Calculated properties

With PBE, we obtain for GeSi4 (Cm) (+1% biaxial strain in the (100) plane) a distance from Ge to its farthest first-shell neighbor of 2.449 Å and a relative change in the (100) interplanar spacing of -0.480 %.

With PBEsol, we obtain for TaWCo (P3m1) (on the lattice of TaWMo) a magnetic moment per atom of 0.29 μB per atom.

Calculations on InGaZnO4 (R3m) (+2.4% biaxial strain in the (0001) plane) with PBEsol yield an a-axis lattice constant of 3.397 Å, a length of lattice vector c of 25.20 Å, a crystal density of 6.210 g/cm³, a mean nearest-neighbor separation of 1.990 Å, a d_min(Zn–first shell) of 1.977 Å and a distance from Zn to its farthest first-shell neighbor of 2.021 Å. When InGaZnO4 (amorphous) is measured, the density is 5.9 g/cm³ (film, X-ray reflectivity).

Calculations on ZnBi2O6 (P42/mnm) with SevenNet-l3i5 (machine-learned potential) (remark: without LO-TO splitting) yield a highest phonon wavenumber at q = 0 (without LO–TO splitting) of 604 cm⁻¹.

Calculations on FePd (#194) with PBEsol yield an a-axis lattice constant of 2.673 Å, a length of lattice vector c of 8.560 Å, a crystal density of 10.17 g/cm³, a mean nearest-neighbor separation of 2.638 Å, a d_min(Fe–first shell) of 2.638 Å and a distance from Fe to its farthest first-shell neighbor of 2.673 Å.

With PBE+U, we obtain for PtMn3O7 (#11) an atomic volume of 11.3 Å³ per atom.

Calculations on NbSn2S6 (#164) (at 3 GPa) with r2SCAN+rVV10 yield a density of states within about 0.2 eV of the Fermi energy of 0.249 states/eV per atom.

With PBE, we obtain for LaS (Fm-3m) (on the lattice of LuS) a density of states within about 0.2 eV of the Fermi energy of 0.420 states/eV per atom, a mean Fermi speed of 8.804 10⁵ m/s, a Hill-averaged shear modulus GH of 53.66 GPa, an isotropic Young's modulus in the Voigt–Reuss–Hill (VRH) scheme of 149.2 GPa, a c11 of 551.2 GPa and a c12 of 62.89 GPa.